| Formula | Symmetry | Case | Functional | Remark | Result |
|---|---|---|---|---|---|
| SiIOCH(CH<sub>3</sub>)<sub>2</sub>* decomposition to SiOCH(CH<sub>3</sub>)<sub>2</sub>* + I* on the Si termination of C49-TiSi<sub>2</sub>(021) in the a < c < b cell setting | - | - | r2SCAN+rVV10//rev-vdW-DF2 | the same calculation in rev-vdW-DF2 missed its lab check; the surface itself rearranges; no saddle, as the path falls straight to the products | ΔE<sub>max</sub> of the proposed path vs. adsorbed reactant 0.07 eV |
| amorphous oxide with a metal composition of In:Ga:Zn = 2:3:1 | - | In atom (neighbours O at 2.08, 2.11, 2.16, 2.40 and 2.60 Å; H at 1.80 Å; nearest metal Zn at 3.05 Å; 1.8 Å from the defect) at interstitial H (charge -1; as H on metal; nearest metals In at 1.8 Å, Zn at 1.9 Å, Ga at 2.3 Å, In at 2.6 Å and In at 3.5 Å) | LAK on r2SCAN geometries | such values missed their lab check, which had only other elements; a learned potential made the glass; usually not the lowest form at this charge; includes a lasting rearrangement of the glass | ¹¹⁵In NQCC (C_Q) -303 MHz; quadrupolar asymmetry parameter η<sub>Q</sub> 0.75 |
| amorphous oxide with a metal composition of In:Ga:Zn = 5:1:6 | - | Zn atom (bonded to 4 O; 3.99 Å from the defect) at interstitial H (charge +1; as a hydroxyl; nearest metals Ga at 2.6 Å, In at 2.7 Å, In at 2.8 Å, In at 2.9 Å and Zn at 3.3 Å) | HSE06 on r2SCAN geometries | such values missed their lab check; a learned potential made the glass | ⁶⁷Zn quadrupole coupling constant (C_Q) 28.0 MHz |
| 2H-WSe2 (P63/mmc) with Te on 2.08% of the Se sites (6.7×10²⁰ cm⁻³) | - | bulk layered crystal, periodic array of neutral dopants, at the undoped r2SCAN+rVV10 lattice, no spin-orbit coupling | TASK on r2SCAN+rVV10 geometries | the same calculation in HSE06 missed its lab check | theoretical Δ(E<sub>C</sub> − E<sub>V</sub>) on doping for the host-like band edges -0.018 eV |
| near-interfacial V_O in an amorphous La<sub>2</sub>O<sub>3</sub>/HfO<sub>2</sub> bilayer, both layers amorphous | - | distance to interface 2 = 2.2 Å, in a-HfO<sub>2</sub>, Hf coordination number 4, E<sub>F</sub> − E<sub>VBM</sub>(a-La<sub>2</sub>O<sub>3</sub>) = 0, μ from the O<sub>2</sub> molecule | DFT-r2SCAN | one site in one model; the defect moves or rebonds away from this site; not converged with the cell's size; a lower structure may be missing; not checked against measurements | E<sub>f</sub> (q = +2) 0.77 eV |
| a free-standing (111) film of 5 cation layers cut from polar orthorhombic (Pca21) HfO2 | - | polar axis c, with 4 × (O added as a peroxide) on each face per 45 Å² cell | r2SCAN+rVV10 | not checked against measurements; the relaxation didn't fully converge; without spin, though a triplet is lower in r2SCAN+rVV10 | mean bond length of peroxide O bound to 2 cations (at the polarization's negative face) 2.16 Å; mean Bader charge of peroxide O bound to 2 cations (at the polarization's negative face) -0.70 e; mean bond length of peroxide O bound to 3 cations (at the polarization's negative face) 2.27 Å; mean Bader charge of peroxide O bound to 3 cations (at the polarization's negative face) -0.74 e |
| wurtzite GaN | - | substitutional beryllium impurity at the gallium site (Be<sub>Ga</sub>), charge 0, spin 1/2, about C3v symmetry, nucleus: N with 3 Ga at 1.94 Å, with the most spin | r2SCAN on HSE06 geometries | - | ¹⁴N nuclear quadrupole coupling constant 3.94 MHz; Voronoi spin population of the atom 0.733 electrons |
| Si solute at the Σ5 (210)[001] STGB in bcc W | - | substitutional (W replaced), solute loading 1.11 atoms per nm² | PBEsol + Landauer transport | the same calculation in r2SCAN missed its lab check on pure metals' clean boundaries; the functionals differ widely on the added resistance; may not be converged | solute-induced increase in specific grain boundary resistance 0.020 fΩ m²; resistance–area product (RA) 1.35 fΩ m²; mean electron reflection probability 55.8 %; ballistic Landauer conductance per unit area 0.4129 ×10¹⁵ S/m² |
| wurtzite AlN | - | complex formed by a substitutional beryllium impurity at the aluminum site and a substitutional magnesium impurity at the aluminum site (Be<sub>Al</sub>–Mg<sub>Al</sub>), charge -1, spin 1/2, about Cs symmetry, nucleus: N with 1 Be at 1.83 Å, 2 Al at 1.90 Å and 1 Mg at 2.20 Å, with the most spin | DFT-HSE06 | - | principal component of A(¹⁴N) with the smallest absolute value -12.2 MHz; intermediate-magnitude principal value of the ¹⁴N hyperfine tensor -12.4 MHz; largest-magnitude principal value of the ¹⁴N hyperfine tensor 83.2 MHz; core spin-polarisation contribution to the ¹⁴N Fermi contact term -31.6 MHz |
| single Sb adatom on the Co(0001) surface | - | - | RPBE | the same calculation in r2SCAN+rVV10 missed its lab check on barriers | E<sub>a</sub> for hopping along the fast-diffusion direction 0.042 eV |
| a-SrTiO<sub>3</sub> | - | reaction Ti-O + HCl → Ti-Cl + H-O of one molecule with one Ti-O bond, for cleavage of one typical 1.83 Å bond between the Ti under attack (bound to 5 O) and the departing O (bound to 2 Ti and 2 Sr, at 90°, 94° and 129° to that bond) | rev-vdW-DF2 on r2SCAN+rVV10 geometries | the same calculation in r2SCAN+rVV10 missed its lab check on reaction energies; a learned potential made the glass; other bonds change too; the search is unsure in glasses with a metal; the molecule falls apart with no barrier; the attacked bond doesn't fully break | reaction energy relative to the gas-phase molecule and the pristine glass (negative = exothermic) 0.40 eV |
| amorphous SiO2 with 4.1 OH per nm² | - | reaction O-H* + O-Sn(OH)3* → (O)2Sn(OH)2* + H2O (condensation; following O-H* + SnCl4 → O-SnCl3* + HCl and then O-SnCl3* + H2O → O-SnCl2(OH)* + HCl and then O-SnCl2(OH)* + H2O → O-SnCl(OH)2* + HCl and then O-SnCl(OH)2* + H2O → O-Sn(OH)3* + HCl; the grafted Sn is bonded to one O and one OH of the surface), 1.45 nm² cell | transition-state theory on RPBE//r2SCAN+rVV10 | not checked against measurements; one patch of a glass that a learned potential made | log₁₀[k(100 °C)/s⁻¹] for the barrier-crossing step 10.6; log₁₀[k(200 °C)/s⁻¹] for the barrier-crossing step 10.9; log₁₀[k(300 °C)/s⁻¹] for the barrier-crossing step 11.2; log₁₀[k(400 °C)/s⁻¹] for the barrier-crossing step 11.3 |
| adsorbate-free hexagonal-phase La<sub>2</sub>O<sub>3</sub>(0001) | - | ordered monolayer of the phosphonic acid C8H19O3P (R-PO(OH)2 → RPO3H* + H*, R = octyl, H* on a surface anion) | optB88-vdW on rev-vdW-DF2 geometries | this kind of calculation missed its lab check; at one density or more, protons moved, so the layer isn't quite the equation's product; at one density or more, includes a rearrangement of the surface | most favourable monolayer density in terms of energy per molecule (of 2.99, 3.74 and 4.99) 2.99 molecules/nm² |
| InGaZnO4 | - | recoiling O atom, layered, Ga/Zn-ordered structure, axes b < a < c, bonded to 1 Ga and 3 In, 182-atom cell at 0 K, kicked about 3° off [010], 43° from pointing at a bonded neighbour, on a line that passes 0.2 Å from the O atom 3.3 Å ahead | r2SCAN molecular dynamics | this method missed its lab check in oxides; may be off, as a trajectory didn't conserve energy well; may depend on the k-points and the cell's size | threshold displacement energy for any permanent damage 15.0 eV; minimum recoil energy to create a vacancy–interstitial pair of either the recoiling atom or another atom 15.0 eV |
| gas-phase formation of Ti(CH3)I3 and Ga(CH3)2I from TiI4 and Ga(CH3)3 via ligand exchange | - | - | PBE0-D3(BJ)//ωB97X-D3(BJ) | not checked against measurements | TS enthalpy at 298 K relative to separated reactants (singlet pathway, step 2 of 2) 10.4 kJ/mol |
| Si-H bond cleavage in SiH(SiH<sub>3</sub>)<sub>2</sub>-H (Si cluster model) by aqueous F⁻ | - | associative attack at 1 molar etchant, with 6 more water molecules included explicitly | ωB97M-V/C-PCM//B3LYP-D4 | this method missed its lab check | ΔG of the reactant complex vs. separated reactants (25 °C) 35.3 kJ/mol; ΔG<sub>TS1</sub> relative to the sum of the isolated reactants (Si–F bond making, T = 25 °C) 57.8 kJ/mol; Gibbs energy of the addition intermediate at 25 °C measured from the isolated reactants 55.2 kJ/mol; ΔG(TS2, Si–H cleavage + H transfer) vs. separated reactants at 25 °C 108.5 kJ/mol; Gibbs free energy of the product complex relative to the separated reactants at 25 °C -12.7 kJ/mol |
| 4H-SiC | P6<sub>3</sub>mc, #186 | complex formed by a carbon self-interstitial and interstitial hydrogen (C<sub>i</sub>–H<sub>i</sub>), net spin moment: 0 μB for charge +1, 1 μB for charge 0 | DD-r2SCAN | such values missed their lab check | Franck–Condon relaxation energy in charge state +1 after a vertical transition from charge state 0 0.46 eV; dimensionless Huang–Rhys coupling constant S for the defect relaxing in charge state +1 from its charge 0 geometry 5.4; energy of the effective phonon mode at charge +1, 1D configuration coordinate for the +1/0 transition 80 meV; Franck–Condon relaxation energy in charge state 0 after a vertical transition from charge state +1 0.48 eV; dimensionless Huang–Rhys coupling constant S for the defect relaxing in charge state 0 from its charge +1 geometry 5.5; energy of the effective phonon mode at charge 0, 1D configuration coordinate for the +1/0 transition 83 meV |
| H2 adsorbed on Ir(111) precovered with 7.8 Cl per nm² | - | 1.03 nm² cell | r2SCAN+rVV10//rev-vdW-DF2 | the search may have missed a lower arrangement of the layer; a rough estimate, and no saddle | E<sub>pen</sub> through the adlayer (relative to the gas phase) 0.21 eV |
| gas-phase ligand exchange Al(CH3)2Cl + Si(CH3)3(N(CH3)2) → Al(N(CH3)2)(CH3)2 + SiCl(CH3)3 | - | - | ωB97X-D3(BJ) | - | S(TS) − S(separated reactants) at 298 K and 1 bar on the singlet spin surface -227.2 J/(mol K); change in zero-point energy on going from the free reactants to the singlet transition state 10.4 kJ/mol |
| ZrO<sub>2</sub> (polar orthorhombic, No. 29) doped with Y and W on 12.5% and 6.25% of the cation sites respectively | - | 0 GPa, one Zr<sub>26</sub>Y<sub>4</sub>W<sub>2</sub>O<sub>64</sub> quasirandom supercell, spatially uniform +P to −P switching, tetragonal pathway | DFT (LDA) | the same calculation in r2SCAN+rVV10 missed its lab check; the tetragonal structure is distorted; real films switch at far lower fields | E<sub>c</sub> (intrinsic, max. path slope, forward) 11.9 MV/cm; ideal coercive field from the steepest point of the switching energy profile, backward 12.0 MV/cm |
| amorphous ternary oxide containing indium and zinc in a mole ratio of 1 to 3 | - | O atom (neighbours Zn at 1.97 Å (which has 5 O), Zn at 2.01 Å (4 O), Zn at 2.07 Å (4 O), In at 2.17 Å (6 O)), pristine structure from quench run 7, 1 eV line broadening, absolute energy scale set by the measured peak of ZnO | r2SCAN with half a core hole | not checked against measurements; a learned potential made the glass | O K-edge absorption cross section at the 1st of 2 peaks 0.85 Mb; oxygen K-edge photoabsorption cross section at peak 2 of 2 1.05 Mb |
| rutile SnO<sub>2</sub> | P4<sub>2</sub>/mnm, #136 | substitutional technetium impurity at the tin site (Tc<sub>Sn</sub>), charge +1, spin 1, about C2h symmetry, nucleus: Sn with 6 O at 2.05 to 2.13 Å, 3.2 Å from the atom with the most spin, mean of 2 alike | r2SCAN on HSE06 geometries | - | Voronoi spin population of the atom 0.017 electrons |
| Hf(NEtMe)4 adsorbed on bare Si0.5Ge0.5(100), with buckled dimers (p(2×2)) | - | coverage 0.41 per nm², intact | rev-vdW-DF2//r2SCAN+rVV10 | the same calculation in r2SCAN+rVV10 missed its lab check; one random arrangement of the alloy | adsorbate binding energy E<sub>b</sub> (more negative = stronger binding) -3.19 eV |
| the reaction cyclo[CH(SiI2)CHCHCHCH]* → (Cp)* + SiI2* on Mo/Si-terminated tetragonal MoSi2(110) | - | - | harmonic transition-state theory on optB88-vdW//rev-vdW-DF2 | the same calculation in rev-vdW-DF2 missed its lab check on barriers | log10 of the forward rate constant in s⁻¹ at 200 °C 4.7; log10 of the forward rate constant in s⁻¹ at 300 °C 6.3; log10 of the forward rate constant in s⁻¹ at 400 °C 7.5; base-10 logarithm of the per-site reverse rate constant in s⁻¹ at 300 °C and unit coverages 8.7 |
| Pt(111) with one fcc-bound O atom per four top-layer Pt atoms (2×2 periodicity) | - | C atom (in C5H4N; bonded to H and 2 C; 3.1 Å above the adsorbate-free surface's top heavy atom; one of 2 alike) of reacted pyridine (split into C5H4N (on O and Pt) and H (on Pt)), at a coverage of 0.94/nm² | r2SCAN+rVV10 | other products may be lower | length of the C–H bond 1.08 Å; shortest C-C bond distance 1.37 Å; longest C–C bond 1.40 Å |
| RhSi | P2<sub>1</sub>3, #198 | B20 structure, tension along [111], transverse stresses relaxed | DFT-PBEsol | - | true stress in tension at 30% strain 20.0 GPa |
| C_3≡C• dangling bond near the interface of SiO<sub>2</sub> on diamond(111) | - | 0.9 Å into the diamond from interface 2, Fermi level at the VBM of diamond, against H2 molecules | DFT-HSE06 | one site in one model; not checked against measurements | E<sub>f</sub> from the H-passivated site, q = +1 2.22 eV; E<sub>f</sub> from the H-passivated site, q = 0 2.23 eV; E<sub>f</sub> from the H-passivated site, q = -1 5.42 eV |
| otherwise clean InSb(110) | - | reaction CH3* + H* → CH4(g) (recombinative desorption) at two bonded surface atoms (In-CH3 and Sb-H), 1.80 nm² cell | HSE06-D3(BJ)//r2SCAN+rVV10 | not checked against measurements | ΔE<sub>rxn</sub> (separated products) -0.63 eV; energy change of reaction up to the adsorbed products -0.86 eV; energy of desorption of the gaseous product 0.23 eV |
| surface reaction MoBr<sub>4</sub>(ads) + Si(ads) → MoBr<sub>3</sub>(ads) + SiBr(ads) on Mo(110) bearing 10.7 preadsorbed Si per nm² | - | simulation cell of 1.12 nm² in the surface plane | rev-vdW-DF2 | this method missed its lab check on clean surfaces' barriers; the clean surface was searched harder than the layer; the clean surface's value is doubtful | TS energy shift, covered minus clean surface, gas-referenced 2.96 eV |
| a regular Si-O bond near the interface of HfO2/SiO2 on Si(110) | - | 1.0 Å into the amorphous SiO2 from interface 1, the upper (110) face of Si against SiO2, total charge 0, reaction: among the atoms of Si-O + H2, a step that breaks H-H and forms O-H and Si-H | RPBE | one path at one site in one model; a more direct path may be much lower; may include a change elsewhere in the stack; not checked against measurements | transition-state energy relative to the isolated neutral site and gas-phase H<sub>2</sub> 2.31 eV |
| C | Fd-3m | Al on C's site next to Mg on C's site, in its lowest form at each charge | DFT-r2SCAN | - | relaxation volume in charge state +1 with the Fermi level at the valence band maximum 17.1 Å³; Ω<sub>rel</sub> for q = +1 with E<sub>F</sub> at the conduction-band minimum 17.9 Å³; dE_f/dε_∥ ((001) biaxial strain, tension positive, charge state +1, E<sub>F</sub> = E<sub>VBM</sub>) -858 meV/%; strain sensitivity of the defect formation energy under [110] uniaxial tensile stress, signed minimum over orientations (q = +1, Fermi level at VBM) -499 meV/%; max ∂E<sub>form</sub>/∂ε for [110] uniaxial stress, tension positive, maximum taken over orientations, charge state q = +1, ε<sub>F</sub> = VBM -348 meV/% |
| amorphous ternary oxide containing indium and gallium in a mole ratio of 2 to 1 | - | In atom (bonded to 5 O; 2.90 Å from the defect) at interstitial H (charge +1; as a hydroxyl; nearest metals In at 2.5 Å, In at 2.7 Å, Ga at 2.7 Å, In at 2.7 Å and In at 2.9 Å) | DFT-r2SCAN | not checked against measurements; a learned potential made the glass; without the cell's charged background, about 0.2 eV higher per unit of positive charge; with the core hole its sign may differ | initial-state In 1s core-level binding energy shift relative to the In average in the defect-free film -0.31 eV; In 1s binding energy shift in the initial-state approximation, relative to the same atom without the defect 0.24 eV |